Calculated properties

r2SCAN+rVV10 gives P-3m1 MgBe2N2(10-11) grown on Pnma CuSbS2(001) a work of separation of 0.48 J m-2, a d_min (film–substrate) of 2.05 Å and an interface dipole potential of -0.47 eV.
r2SCAN+rVV10 with HSE06 band edges predicts that Pmc21 AlGaN2(100) [wurtzite (11-20)]/P4/nmm WO3(001) has a valence band offset of the film with respect to the substrate of 1.53 eV and a conduction band offset of the film with respect to the substrate of 4.26 eV.
hybrid DFT (HSE06) predicts that As-doped NiSi(212)/Si(001) interface (As on Si site) (1.69 × 10¹⁴ atoms per square centimeter) (remark: a nearly equal site gives another shift; an idealized interface; the same calculation in r2SCAN failed its lab check) has a ΔSBH for electrons (doped − undoped) of -0.37 eV.
HSE06 + SOC gives the Mg0.375Cd0.1875Zn0.4375O–ZnO heterointerface, strained to ZnO (10−10) (remark: this method failed a lab check: barrier for holes) a valence band offset of the first layer with respect to the second layer of -0.188 eV.
r2SCAN+rVV10 gives I-42d AgAlTe2(110) grown on P63/mmc Al5C3N(0001) a work of separation of 0.37 J m-2, a d_min (film–substrate) of 2.06 Å and an interface dipole potential of 1.33 eV.
DFT (r2SCAN) gives Fe in place of Al or Ga at the interface of AlN on GaN(0001) (2.85×10¹⁴ per cm²) a ΔE_seg (GaN bulk → interface) of -0.07 eV, a ΔE_seg (AlN bulk → interface) of 0.00 eV, a site-energy difference ΔE (AlN interior − GaN interior) of -0.07 eV and a change in band lineup (AlN minus GaN) of -0.07 eV.
r2SCAN with HSE06 band edges predicts that a GdB6/GaN(0001) Schottky junction (remark: this method failed its lab check; 4f levels left out) has a Schottky barrier height for electrons of 0.70 eV and a Schottky barrier height for holes of 2.45 eV.
dielectric-dependent PBE0 gives amorphous Ga0.6Zr0.4O1.7 on a 4H-SiC substrate (remark: a learned potential made the glass) a calculated insulator bandgap Eg of 5.288 eV.
a dielectric-dependent hybrid + SOC gives PbZr0.5Sn0.5O3/BaSnO3 on PbZr0.5Sn0.5O3(001) a valence band offset of the first layer with respect to the second layer of 1.180 eV, a calculated energy gap of the first layer of 3.577 eV and a calculated energy gap of the second layer of 3.178 eV.
r2SCAN+rVV10 gives C2221 Y3TaO7(110) grown on R-3m SnSb2Te4(0001) a work of separation of 0.41 J m-2, a d_min (film–substrate) of 2.66 Å and an interface dipole potential of 0.20 eV.
r2SCAN+rVV10 gives F-43m BAs(110) on R-3m CuRhO2(10-14) a d_min (film–substrate) of 1.39 Å.
HSE06 + SOC gives In0.6875Al0.3125As0.75Sb0.25/In0.9375Ga0.0625As0.8125Sb0.1875 on GaSb(001) a conduction band offset of the second layer with respect to the first layer of -0.392 eV, a valence band offset of the first layer with respect to the second layer of -0.066 eV, a calculated energy gap of the first layer of 0.605 eV and a calculated energy gap of the second layer of 0.147 eV.
r2SCAN+rVV10 with HSE06 band edges gives monolayer MoSSe (Se side down) on Co(0001) (remark: this method failed a lab check: a barrier's change between two contacts, against spectra) a Schottky barrier height for electrons of 0.813 eV and a Schottky barrier height for holes of 1.134 eV.
r2SCAN with HSE06 band edges gives a TaIr/SiGe(100) Schottky junction (remark: this method failed its lab check) a Schottky barrier height for electrons of 0.69 eV and a Schottky barrier height for holes of 0.34 eV.
r2SCAN+rVV10 with HSE06 band edges predicts that Ti-ended PbTiO3(100) covered by Rh(111) has a Schottky barrier height for electrons of 1.12 eV.
r2SCAN with HSE06 band edges predicts that a PdCu3/Si(110) Schottky junction (remark: this method failed its lab check) has a Schottky barrier height for electrons of 0.51 eV and a Schottky barrier height for holes of 0.61 eV.
r2SCAN+rVV10 with HSE06 band edges predicts that Cmcm Zr3AlN(001) on Cmc21 Ge2ON2(100) (remark: this method failed a lab check: a barrier's change between two metals on one substrate) has a Schottky barrier height for electrons of 1.18 eV and a Schottky barrier height for holes of 3.28 eV.
r2SCAN+rVV10 predicts that two-layer Ta2Pd3Te5 has a normal traction–separation stiffness of 55.1 GPa/nm, an interlayer shear stiffness of 18.3 GPa/nm and an interlayer gap between outermost atomic planes of 2.918 Å.
r2SCAN+rVV10 gives a vertical SnS2/GeH heterostructure of monolayers (remark: unreliable, as it has next to no gap) a binding energy per unit area of 8.24 meV Å⁻², a van der Waals gap of 2.655 Å and an interface dipole energy of -0.02 eV.
r2SCAN+rVV10 predicts that Pnma NiSi(001) grown on R32 Ni3Se2(01-12) has a work of separation of 2.27 J m-2, a d_min (film–substrate) of 2.21 Å and a contact potential Vc of -0.28 eV.
r2SCAN+rVV10 gives Pnma LaLuO3(001) on F-43m SiC(110) a work of separation of 2.46 J m-2, a d_min (film–substrate) of 1.65 Å and an interface dipole potential of -2.62 eV.
r2SCAN with HSE06 band edges gives Cu3Hf on amorphous Al2O3 (remark: a learned potential made the glass; doubtful) a Schottky barrier height for holes of 4.329 eV.
DFT (r2SCAN) predicts that amorphous Y0.8Si0.2O1.37N0.15 on a GaN substrate (remark: a learned potential made the glass) has a dielectric layer mass density of 4.619 g/cm^3 and a high-frequency dielectric constant of the insulator of 3.712.
r2SCAN+rVV10 predicts that P63/mmc Sr(0001) on P63/mmc Nb2AlC(0001) has a work of separation of 2.08 J m-2, a d_min (film–substrate) of 3.14 Å and a contact potential Vc of -1.96 eV.
r2SCAN+rVV10 gives Mo2C(101) covered by CuPd(110) an interlayer distance at the interface of 1.88 Å.
DFT (r2SCAN) gives hydrogen at an interfacial interstitial position in the Ti5Si3(0001)/Si(111) contact (0.49 × 10¹⁴ atoms per square centimeter) (remark: the contact is strongly strained; an idealized interface; this method failed its lab check) an interfacial segregation energy (Si bulk reference) of -1.64 eV and a ΔE_seg (Ti5Si3 bulk → interface) of 0.55 eV.
r2SCAN+rVV10 with HSE06 band edges gives the Re(0001)–monolayer GeSe interface (remark: the sheet didn't stay whole; this method failed a lab check: a barrier's change between two contacts, against spectra) a Schottky barrier height for electrons of 0.901 eV and a Schottky barrier height for holes of 0.969 eV.
DFT (r2SCAN) predicts that amorphous Zr0.7Al0.3O1.59N0.18 on a GaN substrate (remark: a learned potential made the glass) has a dielectric layer mass density of 4.695 g/cm^3 and a high-frequency dielectric constant of the insulator of 4.314.
r2SCAN+rVV10 with HSE06 band edges gives R-3m SrNiF6(10-10)/P42/mnm SnO2(110) a valence band offset of the film with respect to the substrate of -2.36 eV and a conduction band offset of the film with respect to the substrate of -1.38 eV.
r2SCAN+rVV10 predicts that LaAlO3(10−14) covered by NiAl(110) (remark: this method failed a lab check: a work of adhesion's change between two substrates) has a work of separation of 1.11 J m-2, a Wad (capped at 2γ_metal) of 1.11 J m-2 and an equilibrium wetting angle θeq of 116 deg.
dielectric-dependent PBE0 predicts that amorphous Ga0.6Nb0.4O1.9 on a 4H-SiC substrate (remark: a learned potential made the glass) has a calculated insulator bandgap Eg of 5.676 eV.
r2SCAN+rVV10 gives Pnma TiSi(210) grown on Ia-3 AgSbF6(100) (remark: this method failed a lab check: work of separation) a work of separation of 1.03 J m-2.